Simulation summary

Task: estimate the PBEsol + Landauer transport result for H at the Σ5 (310)[001] symmetric tilt grain boundary in fcc Rh (interstitial, 1.09 solute atoms per nm²) (remark: the same calculation in r2SCAN missed its lab check on pure metals' clean boundaries; may not be converged).
Answer: solute contribution to the specific grain boundary resistance 0.002 fΩ m², specific resistance 0.545 fΩ m², R̄ 56.2 % and area-normalized Landauer conductance 1.031 ×10¹⁵ S/m²

Q: What does PBEsol + Landauer transport give for interstitial O at the asymmetric 22° grain boundary (10 -9 -1 7)/(5 -11 6 7) in hcp Ru (site ranked 100 of 136 from the most stable by a learned potential, 0.84 solute atoms per nm²) (remark: the same calculation in r2SCAN missed its lab check on pure metals' clean boundaries)?
A: The solute contribution to the specific grain boundary resistance is 0.039 fΩ m², the specific resistance is 0.706 fΩ m², the average electron reflection coefficient, incident from the (10 -9 -1 7) grain is 52.2 %, the average electron reflection coefficient, incident from the (5 -11 6 7) grain is 53.3 % and the area-normalized Landauer conductance is 0.7469 ×10¹⁵ S/m².

Q: What does r2SCAN + Landauer transport give for interstitial nitrogen at the Σ3 (112)[1-10] symmetric tilt grain boundary in RuAl with the CsCl structure (solute coverage of 4.59 nm⁻²) (remark: this method missed its lab check on pure metals' clean boundaries)?
A: The solute contribution to the specific grain boundary resistance is 1.41 fΩ m², the specific resistance is 2.06 fΩ m², the R̄ is 73.8 % and the area-normalized Landauer conductance is 0.3581 ×10¹⁵ S/m².

Task: estimate the PBEsol + Landauer transport result for interstitial C at the asymmetric 52.2° grain boundary (3 -4 0)/(2 -11 10) (Σ75) in bcc Mo (site ranked 2 of 140 from the most stable by a learned potential, 0.67 solute atoms per nm²) (remark: the same calculation in r2SCAN missed its lab check on pure metals' clean boundaries).
Answer: solute contribution to the specific grain boundary resistance 0.015 fΩ m², specific resistance 0.921 fΩ m², average electron reflection coefficient, incident from the (3 -4 0) grain 53.2 %, average electron reflection coefficient, incident from the (2 -11 10) grain 52.5 % and area-normalized Landauer conductance 0.5735 ×10¹⁵ S/m²

Q: What does PBEsol + Landauer transport give for interstitial oxygen in the (101)[010] symmetrical tilt boundary of θ-phase CuAl2 (solute coverage of 1.08 nm⁻²) (remark: the same calculation in r2SCAN missed its lab check on pure metals' clean boundaries; a lower structure of the clean boundary exists)?
A: The solute contribution to the specific grain boundary resistance is 0.051 fΩ m², the specific resistance is 0.690 fΩ m², the R̄ is 41.1 % and the area-normalized Landauer conductance is 0.5956 ×10¹⁵ S/m².

Task: estimate the PBEsol + Landauer transport result for Ta occupying Al sites at a symmetric tilt boundary in CsCl-type NiAl (Σ = 5, boundary plane (310), tilt axis [001]) (solute coverage of 3.86 nm⁻²) (remark: the same calculation in r2SCAN missed its lab check on pure metals' clean boundaries; the solute changed the boundary's structure; may not be converged).
Answer: solute contribution to the specific grain boundary resistance 0.287 fΩ m², specific resistance 0.843 fΩ m², R̄ 45.9 % and area-normalized Landauer conductance 0.5446 ×10¹⁵ S/m²

Q: What does LAK + Landauer transport give for Cl substituting for Si at the Σ3 (112)[1-10] symmetric tilt grain boundary in fluorite CoSi2 (solute coverage of 2.89 nm⁻²) (remark: the same calculation in r2SCAN missed its lab check on pure metals' clean boundaries; the solute changed the boundary's structure; may not be converged)?
A: The solute contribution to the specific grain boundary resistance is 0.030 fΩ m², the specific resistance is 1.84 fΩ m², the R̄ is 59.7 % and the area-normalized Landauer conductance is 0.3253 ×10¹⁵ S/m².

Task: estimate the PBEsol + Landauer transport result for S substituting for Sc at the Σ11 (113)[1-10] symmetric tilt grain boundary in L12 Al3Sc (solute coverage of 0.9 nm⁻²) (remark: the same calculation in r2SCAN missed its lab check on pure metals' clean boundaries; may not be converged).
Answer: solute contribution to the specific grain boundary resistance 0.090 fΩ m², specific resistance 1.80 fΩ m², R̄ 50.8 % and area-normalized Landauer conductance 0.2824 ×10¹⁵ S/m²